With HSE, we obtain for Fr4PoS [P4/mmm] a calculated bandgap energy of 1.84 eV.
Measurements on LaF3 (P-3c1) find a band gap of 9.7 eV. Calculations on LaF₃ [P6₃cm, #185] with HSE yield a calculated bandgap energy of 9.78 eV.
With r²SCAN, we obtain for ZrNiRhCu [Pmmm, #47] a calculated bandgap energy of 0.00 eV.
With HSE, we obtain for Rb2CeZn3F12 [R-3m] a calculated bandgap energy of 2.44 eV.
Calculations on LaGaI4 [C2/m] with HSE yield a calculated bandgap energy of 2.13 eV.
With HSE, we obtain for Ca₂AlTiSi₂O₉F [P1, #1] a calculated bandgap energy of 5.24 eV.
Calculations on SrMnCl₄ [I4₁/amd, #141] with HSE yield a calculated bandgap energy of 5.72 eV.
With HSE, we obtain for SrCa₂GeO [P4/mmm, #123] a calculated bandgap energy of 0.16 eV.